DFT results

* BiIn (P4/mmm): GGA-PBE electronic density of states near the Fermi level (within about 0.2 eV) 0.555 states/eV per atom, isotropically averaged Drude plasma energy 7.132 eV, directionally averaged resistivity–mean free path product 10.62 10⁻¹⁶ Ω m²
* NaPb2S6I (Fm-3m): r²SCAN electronic density of states near the Fermi level (within about 0.2 eV) 0.733 states/eV per atom
* NiAgCu2 (R3m): r²SCAN electronic density of states near the Fermi level (within about 0.2 eV) 0.513 states/eV per atom, avg. Fermi velocity vF 5.666 10⁵ m/s
* CoNi3 (Cmmm), -1% biaxial strain in the (001) plane: r²SCAN electronic density of states near the Fermi level (within about 0.2 eV) 0.979 states/eV per atom, avg. Fermi velocity vF 3.108 10⁵ m/s, spin polarisation near the Fermi level -73.64 %, maximum local spin moment 1.902 Bohr magnetons [experimental value: unstrained CoNi3 (Fm-3m): ordered moment = 1.9 μB (for Co, neutron diffraction)]
* ReSTe, 2D sheet: DFT-LDA electronic density of states near the Fermi level (within about 0.2 eV) 0.741 states/eV per atom
* CoAg (P-6m2), -2.4% [1-100] uniaxial strain: WC electronic density of states near the Fermi level (within about 0.2 eV) 1.165 states/eV per atom, avg. Fermi velocity vF 2.990 10⁵ m/s, spin polarisation near the Fermi level -74.70 %, maximum local spin moment 1.762 Bohr magnetons
* IrRu3Si4 (Pm), at the lattice parameters of IrNi3Si4: DFT-LDA electronic density of states near the Fermi level (within about 0.2 eV) 0.612 states/eV per atom
* Co2InSb (P21): GGA-PBE electronic density of states near the Fermi level (within about 0.2 eV) 0.945 states/eV per atom, spin polarisation near the Fermi level -48.48 %, maximum local spin moment 0.822 Bohr magnetons
* AgIn (P-6m2), +2.25% [11-20] uniaxial strain: RPBE electronic density of states near the Fermi level (within about 0.2 eV) 0.319 states/eV per atom, avg. Fermi velocity vF 11.07 10⁵ m/s, energy relative to the unstrained structure 1.163 meV atom⁻¹, applied uniaxial stress (σ > 0 for tension) 0.575 GPa
* RbLaRu2O6 (P4/mmm): r²SCAN electronic density of states near the Fermi level (within about 0.2 eV) 0.334 states/eV per atom, spin polarisation near the Fermi level -61.26 %, maximum local spin moment 1.431 Bohr magnetons
* rock-salt hafnium nitride (Fm-3m), at 4 GPa: PBEsol+SOC electronic density of states near the Fermi level (within about 0.2 eV) 0.292 states/eV per atom, avg. Fermi velocity vF 11.00 10⁵ m/s
* B20 nickel monosilicide: GGA-PBE electronic density of states near the Fermi level (within about 0.2 eV) 0.342 states/eV per atom
* niobium-germanium (Nb3Ge) (Pm-3n), at the lattice parameters of V3Ge: r²SCAN+rVV10 electronic density of states near the Fermi level (within about 0.2 eV) 0.979 states/eV per atom
* Si3CGe2 (P3m1), -1.5% (10-10) biaxial strain: GGA-PBEsol electronic density of states near the Fermi level (within about 0.2 eV) 0.147 states/eV per atom, mean in-plane stress (negative in compression) -3.118 GPa
* V4C3N (Pm-3m): GGA-PBEsol electronic density of states near the Fermi level (within about 0.2 eV) 0.577 states/eV per atom
* AuCu2 (I4/mmm): r²SCAN electronic density of states near the Fermi level (within about 0.2 eV) 0.284 states/eV per atom, avg. Fermi velocity vF 10.86 10⁵ m/s